Simulation summary

orthorhombic PtSnSe (space group Pca2₁, orthorhombic), (100)-oriented surface, 6.3 Å thin film
functional: hybrid DFT (HSE06)
electron affinity (EA): 4.19 eV

tetragonal BaY₂Ag₃ (space group P4/mmm, tetragonal)
functional: DFT (r2SCAN)
a-axis length: 3.757 angstrom
c: 11.32 angstrom
crystallographic density Dx: 6.636 g cm⁻³
mean NN distance: 3.163 angstrom
shortest interatomic distance d_min: 3.052 angstrom

tetragonal Co₅Se₈ (space group I4̄m2, tetragonal)
functional: DFT (PBEsol)
DOS near EF (about ±0.4 eV): 0.669 states/eV per atom

tetragonal Sr₂IrCoSi₂ (space group P4̄m2, tetragonal), Pt atom occupying an Ir lattice site (PtIr), site fraction 1/4
functional: DFT (PBEsol)
substitutional energy: -0.11 eV

Na3HClF (space group C2/m)
functional: DFT (PBEsol)
GH: 15.23 GPa
polycrystalline Young's modulus (Hill): 38.17 GPa
Γ-point frequency of the computational cell's topmost phonon branch: 783.3 cm⁻¹
ν_VRH: 0.254
vL (polycrystal): 4.696 km/s
vt (polycrystal): 2.698 km/s

SnGe12Si3 (space group P3m1)
functional: hybrid DFT (HSE06)
calculated widest gap in the density of states around EF: 0.214 eV
calculated highest occupied to lowest unoccupied eigenvalue gap: 0.214 eV

Ir3Co (space group R-3m)
functional: BEEF-vdW
DOS near EF (about ±0.2 eV): 1.036 states/eV per atom
Fermi-surface average of vF: 5.021 10⁵ m/s
spin polarization around the Fermi energy: -14.64 %
maximum site-projected spin moment: 1.538 μ_B

Ru2Co (space group P-3m1), (0001) surface, 12.6 Å film
functional: DFT (r2SCAN)
net spin moment: 1.01 μB/atom

pyrite-type SnO₂, Na atom occupying a Sn lattice site (NaSn), site fraction 1/8
functional: AM05
substitutional energy: 5.81 eV

rhombohedral Mg₂RhBiO₆ (space group R3, rhombohedral), Pt atom occupying a Rh lattice site (PtRh), site fraction 1/4
functional: DFT (PBEsol)
substitutional energy: 0.70 eV

tetragonal ordered Sc₀.₂₅In₀.₅Al₀.₂₅N (space group I4̄, tetragonal), (100)-oriented surface, 7.2 Å thin film
functional: r2SCAN+D3(BJ)
surface energy σ: 3.28 J m⁻²

monoclinic La₃YPt₈ (space group Cm, monoclinic), Ag atom occupying a Pt lattice site (AgPt) (site 1 of 4), site fraction 1/24
functional: DFT (r2SCAN)
DOS near EF (about ±0.4 eV): 0.475 states/eV per atom

tetragonal CaCoMnGe₂ (space group I4̄m2, tetragonal), (100)-oriented surface, 5.9 Å thin film
functional: HSEsol
DOS near EF (about ±0.2 eV): 0.246 states/eV per atom
maximum site-projected spin moment: 3.823 μ_B

SrAl2Te4 (space group P4/nbm)
functional: hybrid DFT (HSE06)
calculated direct gap Eg,dir: 2.184 eV

cubic Co (space group Fm3̄m, cubic), substitutional Re atom (ReCo), site fraction 1/27
functional: PBEsol+DMFT
long-time d-shell moment in the paramagnet (maximum over sites): 0.648 μ_B
largest instantaneous d-shell magnetic moment: 1.596 μ_B

orthorhombic Sr₂MgIr₃Sb₄ (space group C222, orthorhombic)
functional: DFT (r2SCAN)
a-axis length: 6.510 angstrom
unit-cell parameter b: 6.512 angstrom
c: 10.91 angstrom

MnPdGa2 (space group P4/mmm), (110) surface, 7.9 Å film
functional: DFT (LDA)
DOS near EF (about ±0.2 eV): 0.580 states/eV per atom
spin polarization around the Fermi energy: -13.91 %
maximum site-projected spin moment: 2.912 μ_B

orthorhombic SrCaAg₃ (space group Cmcm, orthorhombic), (001)-oriented surface, 9.3 Å thin film
functional: PET-MAD-S 1.6 (machine-learned potential)
surface energy σ: 0.74 J m⁻²

rhombohedral B₁₃C₂ (space group R3̄m, rhombohedral)
functional: PBEsol+D3
DOS near EF (about ±0.4 eV): 0.218 states/eV per atom

ScPdGa, (001)-oriented film, roughly 8 Å in thickness, outermost Ga sites occupied by Si
functional: DFT (PBEsol)
mean NN distance: 2.570 angstrom
thickness between the outermost atoms: 6.211 angstrom
first-neighbor distance from a substitutional site to the film's host atoms: 2.452 angstrom

monoclinic MnPd₄Pt (space group C2/m, monoclinic)
functional: DFT (r2SCAN)
remark: not the ground state
formation energy per atom: -0.29 eV per atom

rhombohedral PdAu₁₂In₆ (space group R3̄, rhombohedral)
functional: DFT (PBEsol)
V/N: 18.7 A^3/atom

Zr3FeN (space group Cmcm)
functional: PET-OMat-S (machine-learned potential)
bulk modulus B: 147 GPa

monoclinic Ca₂HfPbO₆ (space group P2₁/c, monoclinic)
functional: DFT (PBEsol)
V/N: 13.0 A^3/atom